Computed values

When C$_\text{O}$ in ferroelectric orthorhombic HfO$_{2}$ (charge +3, spin 1/2, on the O site with 4 Hf at a mean 2.18 Å, about C1 symmetry, nucleus: Hf with 6 O at 2.02 to 2.32 Å and 1 C at 2.25 Å, 2.25 Å from the atom with the most spin) is calculated with PBEsol on HSE06 geometries (remark: the electron may be partly the host's own; the isotropic part lacks core polarization), the A$_{iso}$(¹⁷⁷Hf) is 46.1 MHz and the ¹⁷⁷Hf anisotropic hyperfine parameter b (A∥ = a + 2b) is 10.6 MHz.